DFT results

* Si, tellurium substitutional, total spin moment of 1 μB in the +1 charge state and 0 μB in the 0 charge state: r²SCAN (remark: this method missed its lab check) charge-state transition level (+/0) referenced to the VBM 0.67 eV, charge-state transition level (+/0) under the CBM 0.11 eV [experiment: Si (Fd-3m): defect level below the conduction band 202 meV (for Te, donor, thermal ionisation energy)]
* Y_Te defect in a free-standing 2H-MoTe2 monolayer: dielectric-dependent range-separated hybrid r2SCAN (remark: such values missed their lab check) charge-state transition level (+/0) referenced to the VBM 0.61 eV, charge-state transition level (+/0) under the CBM 1.29 eV, (+1/0) transition level referenced to vacuum -4.79 eV, charge-state transition level (0/-) referenced to the VBM 1.35 eV, charge-state transition level (0/-) under the CBM 0.56 eV, (0/-1) transition level referenced to vacuum -4.05 eV
* m-HfO2, gold incorporated on the hafnium sublattice, total spin moment of 1 μB in the +2 charge state and 0 μB in the +1 charge state: DD-r2SCAN (remark: the host itself traps this carrier about as well) charge-state transition level (2+/+) referenced to the VBM 0.74 eV, charge-state transition level (2+/+) under the CBM 5.84 eV
* Si2ON2 in Cmc21, Sr on Si's site: DD-RSH-CAM (remark: a charge may not be stable; the host's gap may be too wide) charge-state transition level (4+/3+) referenced to the VBM 0.14 eV, charge-state transition level (4+/3+) under the CBM 7.97 eV, charge-state transition level (-/2-) referenced to the VBM 4.00 eV, charge-state transition level (-/2-) under the CBM 4.11 eV
* C in No. 227, interstitial boron atom, most stable geometry for each charge state: r²SCAN (remark: a doubtful state) charge-state transition level (+/0) referenced to the VBM 0.63 eV, pressure coefficient of the (+1/0) transition level relative to the valence band maximum 3 meV/GPa, pressure coefficient of the depth of the (+1/0) charge transition level below the conduction band edge 2 meV/GPa
* zinc-blende GaAs in F-43m, Re on Ga's site: DD-RSH-CAM (remark: spin-orbit coupling matters here, and is left out; less sure for a partly filled d or f shell; a charge may not be stable) charge-state transition level (0/-) referenced to the VBM 1.51 eV, charge-state transition level (0/-) under the CBM 0.06 eV
* GaN, oxygen incorporated on the nitrogen sublattice: r2SCAN with HSE06 band edges + a hydrogenic model with r2SCAN's band mass (remark: the host's gap may be too narrow; this method missed its lab check) charge-state transition level (+/0) referenced to the VBM 3.19 eV, charge-state transition level (+/0) under the CBM 0.03 eV [experiment: GaN (P63mc): defect level below the conduction band 30 meV (for O, donor), defect level below the conduction band 0.0326 eV (for O, shallow donor, tentative O assignment, optical measurements)]
* interstitial oxygen in amorphous InGaZnO4, where the defect of charge 0 is a peroxide species, first O coordinated to Ga at 1.91 Å and In at 2.63 Å, second to In at 2.17 and 2.24 Å: HSE06 (relaxed in HSE06) (remark: a learned potential made the glass; not checked against measurements, and a related check on crystals missed; one site in one model; includes a lasting rearrangement of the glass) charge-state transition level (0/2-) referenced to the VBM 1.39 eV
* substitutional F at one Se site next to a vacant Se site in the same Se plane of freestanding single-layer 2H-WSe2: rev-vdW-DF2 (remark: the same atoms are lower as another defect; such values missed their lab check) charge-state transition level (+/0) referenced to the VBM 0.60 eV, charge-state transition level (+/0) under the CBM 1.00 eV, (+1/0) transition level referenced to vacuum -4.72 eV, charge-state transition level (0/-) referenced to the VBM 1.34 eV, charge-state transition level (0/-) under the CBM 0.25 eV, (0/-1) transition level referenced to vacuum -3.97 eV
* anatase TiO2 in No. 141, interstitial molybdenum atom: r2SCAN with HSE06 band edges (remark: a lower state may be missing; less sure for a partly filled d or f shell; the host's gap is unsure) charge-state transition level (3+/2+) referenced to the VBM 3.00 eV, charge-state transition level (3+/2+) under the CBM 0.63 eV
* zinc-blende AlP in No. 216, interstitial silicon atom: r2SCAN with HSE06 band edges (remark: a lower state may be missing; a charge may not be stable) charge-state transition level (2+/+) referenced to the VBM 1.41 eV, charge-state transition level (2+/+) under the CBM 0.87 eV, charge-state transition level (+/0) referenced to the VBM 1.60 eV, charge-state transition level (+/0) under the CBM 0.68 eV
* Ge_Sn in free-standing monolayer SnO: r2SCAN+rVV10 (remark: one charge is never the lowest in HSE06 (negative U); such values missed their lab check) charge-state transition level (+/0) referenced to the VBM 0.08 eV, charge-state transition level (+/0) under the CBM 3.33 eV, (+1/0) transition level referenced to vacuum -5.77 eV
* rhombohedral YOF, interstitial molybdenum atom: HSE06 (remark: a lower state may be missing; less sure for a partly filled d or f shell; the host's gap may be too narrow; this method missed its lab check) charge-state transition level (+/0) referenced to the VBM 5.50 eV, charge-state transition level (+/0) under the CBM 1.13 eV
* 4H-SiC in No. 186, carbon-hydrogen pair (C_Si–H_i), at the h site of Si, total magnetic moment 0 μ_B for q = +1 and 1 μ_B for q = 0, metastable configuration for q = +1: HSE06 charge-state transition level (+/0) referenced to the VBM 1.44 eV, charge-state transition level (+/0) under the CBM 1.70 eV
* ZrO2 in Pca21, Au on Zr's site: DD-RSH-CAM (remark: spin-orbit coupling matters here, and is left out; less sure for a partly filled d or f shell) charge-state transition level (+/0) referenced to the VBM 1.82 eV, charge-state transition level (+/0) under the CBM 4.65 eV, charge-state transition level (0/-) referenced to the VBM 2.10 eV, charge-state transition level (0/-) under the CBM 4.37 eV, charge-state transition level (-/2-) referenced to the VBM 3.24 eV, charge-state transition level (-/2-) under the CBM 3.23 eV
* β-Ga2O3, vacancy-vacancy pair (V_O–V_O), at O sites with 3 Ga neighbors (average 1.91 Å) and 3 Ga neighbors (average 1.87 Å), spin moment 1 μB in the +1 charge state and 0 μB in the 0 charge state, with the 0 charge state in a metastable structure: HSE06 (remark: one charge is never the lowest (negative U)) charge-state transition level (+/0) referenced to the VBM 3.28 eV, charge-state transition level (+/0) under the CBM 0.93 eV
* substitutional Hf on the W site with an adjacent H adatom in freestanding single-layer 2H-WS2: HSE06 (remark: depends on the cell's size; the same atoms are lower as another defect; such values missed their lab check) charge-state transition level (+/0) referenced to the VBM -0.15 eV, charge-state transition level (+/0) under the CBM 2.51 eV, (+1/0) transition level referenced to vacuum -6.26 eV
* beta-Si3N4, interstitial platinum atom, total spin moment of 1 μB in the +1 charge state and 0 μB in the 0 charge state: HSE06 charge-state transition level (+/0) referenced to the VBM 1.85 eV, charge-state transition level (+/0) under the CBM 3.92 eV
* Nb on Hf's site beside a vacancy of S in free-standing monolayer 1T-HfS2: r2SCAN+rVV10 with spin–orbit coupling (remark: such values missed their lab check) charge-state transition level (0/-) referenced to the VBM 1.88 eV, charge-state transition level (0/-) under the CBM -0.32 eV, (0/-1) transition level referenced to vacuum -4.76 eV
* freestanding 1T-ZrS2 monolayer with one O adatom: r2SCAN+rVV10 (remark: the same atoms are lower as another defect; such values missed their lab check) charge-state transition level (+/0) referenced to the VBM -0.02 eV, charge-state transition level (+/0) under the CBM 1.55 eV, (+1/0) transition level referenced to vacuum -6.82 eV, charge-state transition level (0/2-) referenced to the VBM 1.71 eV, charge-state transition level (0/2-) under the CBM -0.17 eV, (0/-2) transition level referenced to vacuum -5.09 eV
* ScAl7N8 in Cm, La on Sc's site, an ordered alloy: HSE06 (remark: less sure for a partly filled d or f shell; a charge may not be stable; the carriers may be the host's own; the host's gap may be too narrow) charge-state transition level (2+/+) referenced to the VBM 0.18 eV, charge-state transition level (2+/+) under the CBM 5.20 eV
* 3R-MoS2 in No. 160, arsenic incorporated on the molybdenum sublattice: DD-RSH-CAM (remark: this method missed its lab check) charge-state transition level (0/-) referenced to the VBM 0.17 eV, charge-state transition level (0/-) under the CBM 1.21 eV
* AlAs, interstitial palladium atom: DD-RSH-CAM (remark: a lower state may be missing; less sure for a partly filled d or f shell; this method missed its lab check) charge-state transition level (+/0) referenced to the VBM 0.38 eV, charge-state transition level (+/0) under the CBM 1.85 eV
* rhombohedral GeTe, silicon incorporated on the tellurium sublattice: r2SCAN+rVV10 with HSE06 band edges + a hydrogenic model with r2SCAN's band mass (remark: spin-orbit coupling matters here, and is left out; this method missed its lab check) charge-state transition level (0/-) referenced to the VBM 0.00 eV, charge-state transition level (0/-) under the CBM 0.72 eV, charge-state transition level (-/2-) referenced to the VBM 0.00 eV, charge-state transition level (-/2-) under the CBM 0.72 eV
* wurtzite AlN in P63mc, Y on Al's site next to a vacancy of Al, net spin 3 μB at charge 0 and 2 μB at charge -1: DD-r2SCAN (remark: the spin is unsure) charge-state transition level (0/-) referenced to the VBM 2.26 eV, charge-state transition level (0/-) under the CBM 4.39 eV
* GaP, interstitial tungsten atom: HSE06 (remark: a lower state may be missing; spin-orbit coupling matters here, and is left out; less sure for a partly filled d or f shell; this method missed its lab check) charge-state transition level (2+/+) referenced to the VBM 0.56 eV, charge-state transition level (2+/+) under the CBM 1.70 eV, charge-state transition level (+/0) referenced to the VBM 1.10 eV, charge-state transition level (+/0) under the CBM 1.16 eV
* interstitial O in amorphous In-Ga-Zn oxide (In:Ga:Zn = 1:2:1), at a site where it rests at charge 0 as a peroxide ion, with O bonded to Ga at 1.87 Å, Zn at 2.22 Å, and O bonded to Zn at 1.96 Å, In at 2.15 Å: r²SCAN (remark: a learned potential made the glass; not checked against measurements, and a related check on crystals missed; one site in one model) charge-state transition level (0/2-) referenced to the VBM 0.85 eV
* N on Sb's site in free-standing monolayer antimonene (buckled honeycomb): r2SCAN+rVV10 with spin–orbit coupling (remark: depends on the cell's size; such values missed their lab check) charge-state transition level (0/-) referenced to the VBM 1.29 eV, charge-state transition level (0/-) under the CBM -0.06 eV, (0/-1) transition level referenced to vacuum -3.51 eV
* HfZrO4 in No. 7, titanium incorporated on the hafnium sublattice, ordered alloy, lowest-energy configuration for each charge state: DD-r2SCAN (remark: not checked against measurements) charge-state transition level (0/-) referenced to the VBM 4.02 eV, pressure coefficient of the (0/-1) transition level relative to the valence band maximum 21 meV/GPa, pressure coefficient of the depth of the (0/-1) charge transition level below the conduction band edge -7 meV/GPa
* cristobalite-like GeSe2 in No. 122, silicon incorporated on the selenium sublattice: r2SCAN+rVV10 with HSE06 band edges (remark: a charge may not be stable) charge-state transition level (2+/+) referenced to the VBM 0.51 eV, charge-state transition level (2+/+) under the CBM 1.86 eV, charge-state transition level (+/0) referenced to the VBM 0.56 eV, charge-state transition level (+/0) under the CBM 1.81 eV, charge-state transition level (0/-) referenced to the VBM 1.43 eV, charge-state transition level (0/-) under the CBM 0.94 eV
* low quartz (SiO2), yttrium incorporated on the silicon sublattice, most stable geometry for each charge state: DD-r2SCAN (remark: not checked against measurements) charge-state transition level (0/-) referenced to the VBM 3.46 eV, pressure coefficient of the (0/-1) transition level relative to the valence band maximum 66 meV/GPa, pressure coefficient of the depth of the (0/-1) charge transition level below the conduction band edge 63 meV/GPa
* S_Se in free-standing monolayer 1T-ZrSe2: r2SCAN+rVV10 with spin–orbit coupling (remark: such values missed their lab check) charge-state transition level (2+/0) referenced to the VBM -0.88 eV, charge-state transition level (2+/0) under the CBM 1.57 eV, (+2/0) transition level referenced to vacuum -6.72 eV